Within r2SCAN meta-GGA, F6OsPb (space group P-1, #2) is found to have a density of 6.73 g/cm³, an energy above competing phases of -15 meV/atom and a cohesive energy of 4.16 eV/atom. Within r²SCAN+U, F6FeLi3 (space group P21/c, #14) is found to have a density of 3.23 g/cm³ and an energy above competing phases of 21 meV/atom. ScTe3U (space group Cmcm, #63) was studied in DFT (PBE), where its density equals 7.40 g/cm³, its energy above competing phases equals 8 meV/atom and its cohesive energy equals 4.46 eV/atom. HgTe3Tl4 (space group I4/mcm, #140) was studied in r²SCAN+rVV10, where its density equals 9.54 g/cm³, its cohesive energy equals 2.48 eV/atom and its states at Fermi level equals 0.246 per eV per atom. Within r2SCAN meta-GGA, Pa2SeSi (space group R-3m, #166) is found to have a density of 9.87 g/cm³, a cohesive energy of 5.94 eV/atom and a states at Fermi level of 0.867 per eV per atom. Within r²SCAN+U, Ba2BiCeO6 (space group C2/m, #12) is found to have a density of 7.07 g/cm³, an energy above competing phases of 32 meV/atom and a states at Fermi level of 0.41 per eV per atom. BeMoO4 (space group P63mc, #186) was studied in r2SCAN meta-GGA, where its density equals 2.38 g/cm³, its energy above competing phases equals 11 meV/atom and its cohesive energy equals 5.83 eV/atom. Within r2SCAN meta-GGA, Co7Fe4Mn4Si5 (space group P1, #1) is found to have a density of 7.64 g/cm³, an energy above competing phases of 41 meV/atom, a cohesive energy of 4.78 eV/atom and a states at Fermi level of 0.36 per eV per atom. Within r²SCAN+D4, H8O3Si3 (space group P1, #1) is found to have a density of 1.35 g/cm³. Within r2SCAN meta-GGA, Be15Ni2Sc2 (space group R-3m, #166) is found to have a density of 3.10 g/cm³, an energy above competing phases of 14 meV/atom, a cohesive energy of 4.16 eV/atom and a states at Fermi level of 0.45 per eV per atom. Within r2SCAN meta-GGA, B6IrMo2 (space group Cmcm, #63) is found to have a density of 8.89 g/cm³, an energy above competing phases of -12 meV/atom, a cohesive energy of 6.54 eV/atom and a states at Fermi level of 0.21 per eV per atom. Within r²SCAN+D4, CN2S2F2 (space group Fmm2) is found to have a density of 2.16 g/cm³ and an energy above competing phases of 388 meV/atom. Within r2SCAN meta-GGA, CoMnRuSi (space group F-43m, #216) is found to have a density of 8.46 g/cm³, an energy above competing phases of 67 meV/atom, a cohesive energy of 5.19 eV/atom and a states at Fermi level of 0.40 per eV per atom. Within r²SCAN+U, F8V3 (space group R-3, #148) is found to have a density of 3.82 g/cm³, an energy above competing phases of 47 meV/atom and a states at Fermi level of 0.27 per eV per atom. Within r2SCAN meta-GGA, Ba4Pd5Zn3 (space group Amm2, #38) is found to have a density of 7.79 g/cm³, an energy above competing phases of 119 meV/atom, a cohesive energy of 3.22 eV/atom and a states at Fermi level of 0.45 per eV per atom. Within r²SCAN+U, Li2MoO3 (space group C2/m) is found to have a density of 4.69 g/cm³ and an energy above competing phases of 19 meV/atom. Experiment gives Li2MoO3 (α, cubic, Fm-3m) a density of 4.89 g/cm³ (X-ray density, X-ray diffraction).